First-principles data

Task: estimate the SOGGA result for AuInS2 (space group P-4m2) (remark: without LO-TO splitting).
Answer: top zone-centre optical mode 292 cm⁻¹

Task: estimate the MACE-MPA-0 (machine-learned potential) result for SrHfO3 (strontium hafnium oxide) (space group Cmcm).
Answer: formation energy from the elements -3.4 eV/atom
In the lab, SrHfO3 (Pnma) shows a formation enthalpy of -426.26 kcal/mol (298 K).

Task: estimate the SevenNet-l3i5+D3(BJ) (machine-learned potential) result for BiGaO2S (space group P4mm).
Answer: isotropic shear modulus μ (Hill approximation) 36.88 GPa, VRH-averaged elastic modulus E 97.63 GPa, stiffness matrix element C11 154.4 GPa, stiffness matrix element C12 106.9 GPa, stiffness matrix element C13 52.75 GPa and stiffness matrix element C33 121.8 GPa

Q: What does r2SCAN give for CaInAlS4 (space group Cmcm)?
A: The computed band gap is 1.9 eV.

Q: What does PBEsol give for NbVO5 (space group Pnma)?
A: The unit-cell parameter a is 11.90 Å, the unit cell dimension b is 5.551 Å, the c lattice constant is 6.981 Å, the ρ_calc is 3.225 g/cm3 and the mean distance to the closest neighbouring atom is 1.758 Å.

Q: What does SCAN give for CaCu5Si (space group P4/mmm) (remark: doubtful: it includes the strain energy of another functional's geometry)?
A: The formation energy from the elements is 0.1 eV/atom.

Q: What does r2SCAN give for Pr2AlNiO6 (space group R-3)?
A: The magnetization M is 0.5 μ_B/atom.

Q: What does LDA give for NaSr2LaS4 (space group P2/m)?
A: The formation energy from the elements is -2.1 eV/atom.

Task: estimate the ωB97X result for Sr3STe2 (space group P-3m1) (on the lattice of Ba3STe2).
Answer: computed band gap 7.0 eV

Q: What does PBEsol give for CsMgZn3P3 (space group Pmm2)?
A: The mean atomic volume is 22 Å3/atom.

Q: What does PBEsol give for SrGa4O7 (space group C2/c)?
A: The lowest q = 0 optical phonon frequency ν_opt (minus sign if imaginary) is 71.17 cm⁻¹, the relative permittivity εr (electronic contribution, averaged over directions) is 3.382 and the direction-averaged n(0) is 1.839.

Q: What does optB86b-vdW give for HfGe2 (hafnium digermanide) (space group Cmcm) (uniaxial [001] strain of -2%)?
A: The average DOS within approximately ±0.2 eV of the Fermi level is 0.293 states/eV per atom.